First-principles data

| Formula | Symmetry | System | measured | Method | Remark | Result |
|---|---|---|---|---|---|---|
| Li2Mg2S3 | R-3m | gap: HSE06, wavelength: 589, thickness: 500 | - | r2SCAN | - | computed Kane energy E_P of the lowest direct interband transition 4.10 eV |
| Ba2AgAuP2 | P-6m2 | - | - | r2SCAN+rVV10 | - | magnetization M 0.0 Bohr magnetons per atom |
| K2TlTaS4 | P-421c | spin-restricted | - | r2SCAN+rVV10 | - | computed E_g 3.0 eV |
| RbBr3 | P21 | - | - | G₀W₀@r2SCAN (with r2SCAN's spin-orbit coupling added) | - | computed lowest direct energy gap at the G0W0 level including spin–orbit interaction 4.52 eV; smallest vertical gap minus band gap by single-shot GW including spin-orbit effects 0.12 eV |
| K2MgMo2O8·2H2O | P-1 | - | - | r2SCAN+rVV10 | - | magnetization M 0.0 Bohr magnetons per atom |
| CsTa(PO4)2 | C2/m | - | - | r2SCAN | - | average volume per atom 17 Å³ per atom |
| Cs2Sn2BrCl5 | Pc | - | - | r2SCAN+rVV10 | - | ρ 3.71 g/cc; E_hull (compound itself excluded from the hull) 2 meV atom⁻¹; E_coh per atom 3.31 eV per atom |
| TlTcO4 | I41/a | - | - | HSE06 | - | computed direct gap E_g^dir 2.92 eV; computed E_g^SOC 2.79 eV |
| BiTaOF6 | Cmme | - | - | HSE06 | - | computed direct gap E_g^dir 4.83 eV; computed E_g^SOC 4.38 eV |
| Sr3LuAlO6 | R-3c | - | - | r2SCAN | without LO-TO splitting | highest Γ-point phonon frequency 626 1/cm |
| TaPt2 | Immm | - | - | r2SCAN | - | ρ 20.01 g/cc; E_hull (compound itself excluded from the hull) 17 meV atom⁻¹; E_coh per atom 7.24 eV per atom; DOS at E_F 0.50 per eV per atom |
| ZrCuSiAs | P4/nmm | - | - | r2SCAN | - | signed spin polarisation of the current (majority +, minority −) 0.0 % |
| chalcopyrite silver aluminium sulfide | - | - | - | r2SCAN | - | ε_inf 5.26; wavenumber of the lowest optical phonon at the Γ point 37 1/cm; highest Γ-point phonon frequency including LO–TO splitting 492 1/cm; mean polar phonon frequency 194 1/cm |
| zinc dichloride | P3121 | - | ZnCl2 (phase not stated): cohesive energy 789.14 kJ/mol, or 2.7263 eV per atom (atomisation enthalpy at 298 K); ZnCl2 (α, I-42d): density 2.91 g/cm³ | r2SCAN+rVV10 | - | ρ 3.13 g/cc; E_hull (compound itself excluded from the hull) 19 meV atom⁻¹; E_coh per atom 2.84 eV per atom |
| LiCo2Ge | Fm-3m | - | - | r2SCAN, from the Fermi surface | - | average plasma frequency ω_p 5.37 eV |
| La2Te | P4/nmm | - | - | r2SCAN+rVV10 | - | magnetization M 0.0 Bohr magnetons per atom |